## CaLaNiCu (Amm2)
PBEsol+SOC results
calculated band gap: 0.0 eV

## RbAlTe2 (I4/mcm)
GW (G0W0@r2SCAN) results
calculated band gap: 3.2 eV